Calculated properties

With harmonic transition-state theory on optB88-vdW//rev-vdW-DF2, we obtain for CH2C(CH2)O* + O* -> CH2C(CH)O* + OH* on Cu (111) (remark: the same calculation in rev-vdW-DF2 missed its lab check on barriers) a log10 of the forward reaction rate per site in s⁻¹ at unit coverages and 200 °C of 0.5, a log10 of the forward reaction rate per site in s⁻¹ at unit coverages and 300 °C of 2.7, a log10 of the forward reaction rate per site in s⁻¹ at unit coverages and 400 °C of 4.3 and a log10 kb (s⁻¹ per site, unit coverages) at 300 °C of 7.0.
Calculations on the loss of one H atom from adsorbed CHOH to the Mo(321) surface, leaving COH* and H* with harmonic transition-state theory on RPBE//rev-vdW-DF2 yield a decadic logarithm of the forward rate coefficient in s⁻¹ at 200 °C of 10.4, a decadic logarithm of the forward rate coefficient in s⁻¹ at 300 °C of 10.9, a decadic logarithm of the forward rate coefficient in s⁻¹ at 400 °C of 11.3 and a log10 kb (s⁻¹ per site, unit coverages) at 300 °C of 3.3.
With harmonic transition-state theory on optB88-vdW//rev-vdW-DF2, we obtain for the dissociation of BH2N(C(CH3)(NCH3))(CH3)* into BHN(C(CH3)(NCH3))(CH3)* and H* on Ru(0001) (remark: the same calculation in rev-vdW-DF2 missed its lab check on barriers) a decadic logarithm of the forward rate coefficient in s⁻¹ at 200 °C of 12.1, a decadic logarithm of the forward rate coefficient in s⁻¹ at 300 °C of 12.4, a decadic logarithm of the forward rate coefficient in s⁻¹ at 400 °C of 12.6, a log10 kb (s⁻¹ per site, unit coverages) at 300 °C of 10.9 and a log10 of the reaction probability per gas-surface collision at 300 °C of 0.0.
With harmonic transition-state theory on RPBE//rev-vdW-DF2, we obtain for the reaction NH3* → NH2* + H* on Rh(111) precovered with 6.0 NH per nm² (1.01 nm² cell) a decadic logarithm of the forward rate coefficient in s⁻¹ at 200 °C of 1.2, a decadic logarithm of the forward rate coefficient in s⁻¹ at 300 °C of 3.2, a decadic logarithm of the forward rate coefficient in s⁻¹ at 400 °C of 4.6, a log10 kb (s⁻¹ per site, unit coverages) at 300 °C of 6.2 and a common logarithm of the reaction probability per surface collision from the gas phase at 300 °C, layer blocking not included of -12.6.